Calculated properties

InAlPAs (P3m1), (0001) in-plane biaxial strain of +0.75%
functional: GFN1-xTB (tight binding)
strain energy per atom: 0.959 meV atom⁻¹
mean in-plane stress (negative in compression): 0.944 GPa

Si<sub>2</sub>N<sub>2</sub>O (disilicon dinitride oxide) (Cmc2<sub>1</sub>)
functional: revTPSS
calculated band gap E<sub>g</sub>: 5.2 eV

SrHgO<sub>2</sub> (R-3m)
functional: PBE
remark: without LO-TO splitting
highest phonon wavenumber at q = 0 (without LO–TO splitting): 614 cm⁻¹

Ca2MoWO8 (I-4)
functional: PBE
m<sub>h</sub>* (harmonic average over directions): 2.275 m₀
Voigt–Reuss–Hill shear modulus: 33.29 GPa
modulus of elasticity (Hill average): 86.68 GPa
maximum zone-centre phonon frequency ω<sub>max</sub> of the modelled cell: 895.3 cm⁻¹
E<sub>mix</sub> (ref. CaMoO<sub>4</sub> and CaWO<sub>4</sub>, both I41/a): 0.149 meV atom⁻¹
VRH Poisson's ratio: 0.302

YScAlN3 (P3m1), -3% biaxial strain in the (0001) plane
functional: HSEsol
calculated direct band gap: 2.374 eV

zinc-blende GaAs (F-43m), -3% biaxial strain in the (001) plane
functional: PBEsol
crystal density: 5.474 g/cm^3
mean nearest-neighbour distance: 2.426 Å
distance from gallium to the closest atom in its first coordination shell: 2.426 Å
first-shell Ga bond distance (max.): 2.426 Å
ε<sub>⊥</sub> (normal to the (001) plane): 2.688 %
expt.: unstrained GaAs (zincblende, F-43m): density = 5.317 g/cm³

GaAl<sub>2</sub>NP<sub>2</sub> (P3m1)
functional: PBEsol
bulk modulus: 103 GPa

AuCu<sub>2</sub>In (P3m1)
functional: PW91
N(E) within ~0.2 eV of E<sub>F</sub>: 0.265 states/eV per atom